The (110) facet of Au1 Cu4 (space group I4/mmm, #139) (film 3.8 angstroms in thickness) was studied in HSE06, where its N(E) within ~0.2 eV of EF equals 0.272 states/eV per atom.
YCo2Si2 (space group I4/mmm) was studied in SCAN+rVV10, where its N(E) within ~0.2 eV of EF equals 0.422 states/eV per atom.
Within HSE06, a (001)-oriented film of Nb1 Rh1 (thickness of about 11 Å, with substitution of the outermost Nb by Ta) is found to have a calculated band gap of 0.00 eV.
The (100) facet of Co1 Sc1 Zr2 (space group Pnma, #62) (film 12.3 angstroms in thickness) was studied in r2SCAN, where its surface energy γ equals 1.85 J/m2.
Within SevenNet-l3i5 (machine-learned potential), the (0001) facet of Ni3 Rh1 (space group P6₃/mmc, #194) (film 8.2 angstroms in thickness) is found to have a surface energy γ of 1.92 J/m2.
Within HISS, the (100) facet of Ga1 La5 Se4 (space group I4/m, #87) (film 4.8 angstroms in thickness) is found to have a calculated band gap of 0.00 eV.
Hf1 N6 Ti4 Zr1 (space group P3m1, #156) was studied in r2SCAN+D3(BJ), where its N(E) within ~0.4 eV of EF equals 0.386 states/eV per atom.
Within PBEsol, the (11-20) facet of C4 Mo2 Si1 Ti1 (space group P3m1, #156) (film 5.0 angstroms in thickness) is found to have a surface energy γ of 2.11 J/m2.
Within HSE06, the (0001) surface of NbGe2 (space group P6422) (6.8 Å film) is found to have a work function Φ of 4.33 eV.
Within HSE06, AgCu (space group P4/nmm) is found to have a calculated band gap of 0.00 eV.
The (110) surface of ZrSnS4 (space group Imma) (5.1 Å film) was studied in HSE03, where its electron affinity equals 4.50 eV.
As3 B2 Ga2 Sb1 (space group P1, #1) was studied in PBEsol, where its volume per atom equals 18.9 Å^3/atom.
Within SevenNet-l3i5 (machine-learned potential), Rh1 V4 (space group C2/m, #12) is found to have a Voigt–Reuss–Hill shear modulus of 46.46 GPa, a Hill Young's modulus EH of 128.6 GPa, a Poisson's ratio (Hill) of 0.383, an aggregate compressional wave velocity VP of 5.721 km s⁻¹, a transverse elastic wave velocity in the polycrystal of 2.488 km s⁻¹ and a Debye temperature from elastic constants of 350.8 K.
Within r2SCAN, a Sc dopant on a W site in P2 W1 (space group C2/m, #12) (doped with 25% scandium) is found to have an a of 8.677 angstrom, a b-axis lattice constant of 3.261 angstrom, a cell length c of 7.506 angstrom, an average of the 11 shortest interatomic distances from the doping site of 2.780 angstrom and a volume change per atom of 5.027 %.
Pt7 Zn2 (space group P-31m, #162) was studied in PBEsol, where its elastic stiffness constant C33 equals 377.8 GPa, its elastic stiffness constant C44 equals 58.86 GPa, its largest normal-mode wavenumber at the simulation cell's Brillouin-zone center equals 207.2 cm⁻¹, its Poisson's ratio (Hill) equals 0.357, its aggregate compressional wave velocity VP equals 4.354 km s⁻¹ and its transverse elastic wave velocity in the polycrystal equals 2.052 km s⁻¹.
Within HSEsol, Ag1 C8 Ti7 (space group Fmmm, #69) (closely spaced impurity pair) (remark: doubtful: it includes the strain energy of another functional's geometry) is found to have an E_int of the pair (< 0 for attraction) of -0.037 eV.
Within r2SCAN, Hf substituting for Ti in ZrTiGe (space group I4/mmm) (1 in 10) is found to have an energy of substitution of 0.34 eV.
Within PBEsol, the (110) facet of Ru1 Ti5 (space group P4/mmm, #123) (film 4.3 angstroms in thickness) is found to have a surface energy γ of 1.93 J/m2.
Within LDA, ordered Hf₀.₁₂₅Zr₁.₈₇₅S (space group P3m1, #156) is found to have a N(E) within ~0.4 eV of EF of 0.599 states/eV per atom.
A neutral Mn monovacancy in Co2 Fe1 Mn1 (space group I-4m2, #119) (32-atom simulation cell, with respect to the elemental phases) was studied in MACE-MPA-0 (machine-learned potential), where its E_form equals 1.83 eV.
Within EV93, an atomically thin sheet of ordered In₂S₁.₅Se₁.₅ (space group Pm, #6) (2-layer slab) (remark: doubtful) is found to have an IP of 3.92 eV.
Within r2SCAN, the (100) facet of Cu4 Ni4 Pt1 (space group I4/mmm, #139) (film 7.6 angstroms in thickness) (remark: doubtful) is found to have a surface energy γ of 2.09 J/m2.
Within r2SCAN, the (010) facet of Al2 Ca3 Si2 (space group Immm, #71) (film 6.7 angstroms in thickness) is found to have a nearest-neighbor distance averaged over all atoms of 2.719 angstrom, a slab thickness between the outermost nuclei of 5.230 angstrom and a minimum interatomic distance of 2.433 angstrom.
Within vdW-DF, the (100) facet of layered perovskite Sr₂VO₄ (film 3.8 angstroms in thickness) (remark: doubtful: it includes the strain energy of another functional's geometry) is found to have a surface energy γ of 1.09 J/m2.
Within HSE06, a neutral P-on-In antisite defect in ordered In₀.₈Ga₀.₂P (space group I-4, #82) (30-atom simulation cell) is found to have a calculated width of the largest electronic gap close to EF of 0.829 eV and a calculated highest occupied to lowest unoccupied eigenvalue gap of 0.829 eV. Experiment gives undoped In0.8Ga0.2P (alloy, F-43m) a band gap of 1.54 eV (single crystal, 300 K, direct, absorption).
Ge3 Hg4 S4 Si1 (space group Cm, #8) was studied in PBEsol, where its density equals 7.415 g cm⁻³, its nearest-neighbor distance averaged over all atoms equals 2.588 angstrom, its b-axis lattice constant equals 6.823 angstrom, its cell length c equals 7.332 angstrom, its β angle of the conventional unit cell equals 90.69 ° and its mean interatomic distance between germanium and its 3 nearest neighbouring atoms equals 2.466 angstrom.
An O dopant on a C site in B1 C1 Rh1 Y1 (space group P4/nmm, #129) (1 out of 8) was studied in r2SCAN, where its N(E) within ~0.4 eV of EF equals 0.319 states/eV per atom.
Ga1 Mg4 Sn3 Sr4 (space group Pm, #6) was studied in HSE06 (remark: doubtful: it includes the strain energy of another functional's geometry), where its E_form equals -0.55 eV/atom.
Within SCAN, a neutral Os vacancy in ThOs2 (space group Fd-3m) (24-atom cell) is found to have a N(E) within ~0.4 eV of EF of 0.945 states/eV per atom.
Within HSE06, Ba1 Co1 Ge1 (space group P4/nmm, #129) is found to have a N(E) within ~0.2 eV of EF of 0.410 states/eV per atom, a spin polarization near the Fermi level of -42.36 % and a max. atomic spin moment ms of 0.050 μ_B.
An atomically thin sheet of Ga1 I4 Y1 (space group C2/m, #12) (3-layer slab) was studied in LDA, where its IP equals 5.45 eV.
The (100) facet of Ag1 Co2 Ni1 (space group I4/mmm, #139) (film 5.4 angstroms in thickness) was studied in PBEsol+DMFT, where its max. long-lived d moment (PM state) equals 1.814 μ_B and its max. d-shell μ_inst equals 1.929 μ_B.